[r²SCAN] Ti4IrIn in C2/m: compression modulus = 146 GPa
[r²SCAN] strontium aluminum silicide (Sr₃Al₄Si₂) in #12: compression modulus = 51 GPa
[r2SCAN+rVV10] indium zirconium selenide (In₂ZrSe₃) in #11: compression modulus = 24 GPa
[r²SCAN] Li₆Rb₅B₁₁O₂₂ in #5: compression modulus = 50 GPa
[r2SCAN+rVV10] C₂₆H₃₂N₂ in #2: compression modulus = 13 GPa
[r²SCAN] BaPd3O4 in Pm-3n: compression modulus = 159 GPa
[r²SCAN] La3Ni2Sn3 in Cmcm: compression modulus = 70 GPa
[r2SCAN+rVV10] lithium gallium bromide (LiGaBr₃) in #11: compression modulus = 18 GPa
[r²SCAN] Pt2AgZn in R-3m: compression modulus = 179 GPa
[r²SCAN] CaCu₂Al₉ intermetallic in #141: compression modulus = 85 GPa
[r2SCAN+U] lanthanum cobalt palladium oxide (La₂CoPdO₆) in #14: compression modulus = 162 GPa
[r2SCAN+U] MnB₂O₄ in #15: compression modulus = 155 GPa
[r²SCAN] zirconium silicide (Zr₅Si₃) in #140: compression modulus = 133 GPa
[r²SCAN] PtCuAuZn intermetallic in #47: compression modulus = 179 GPa
[r²SCAN] Ni₂Cu₃Zn₄ intermetallic in #12: compression modulus = 152 GPa
[r²SCAN] scandium chromium silicide (Sc₂Cr₄Si₅) in #72: compression modulus = 107 GPa
[r²SCAN] SrPd₄In₂Al intermetallic in #166: compression modulus = 77 GPa
[r2SCAN+rVV10] C8H15Cl3HgN2 in Cc: compression modulus = 11 GPa
[r²SCAN] Mg2CuAu4 in I4/mmm: compression modulus = 105 GPa
[r²SCAN] yttrium copper selenide (Y₂Cu₂Se) in #166: compression modulus = 80 GPa
[r²SCAN] TiNb₂Rh intermetallic in #99: compression modulus = 186 GPa
[r²SCAN] Sr2Mn2OSe2F2 in I4/mmm: compression modulus = 69 GPa
[r²SCAN] Gd₂Mg₃Ni₂ intermetallic in #65: compression modulus = 53 GPa
[r²SCAN] YPd₃Al₂ intermetallic in #194: compression modulus = 126 GPa
[r²SCAN] manganese iron germanide (Mn₂FeGe) in #123: compression modulus = 108 GPa
[r2SCAN+rVV10] Ba₅SiSb₂ in #62: compression modulus = 27 GPa
[r²SCAN] copper iridium oxide (CuIrO₄) in #65: compression modulus = 210 GPa
[r²SCAN] chromium aluminum boride (Cr₂AlB₆) in #191: compression modulus = 235 GPa
[r²SCAN] Mg₃IrPd₂In₃ intermetallic in #189: compression modulus = 92 GPa
[r²SCAN] strontium platinum arsenide (SrPtAs) in #194: compression modulus = 81 GPa
[r²SCAN] InSbO₄ in #14: compression modulus = 178 GPa
[r²SCAN] ordered Sr₀.₅Ca₀.₅SnO₃ in #31: compression modulus = 163 GPa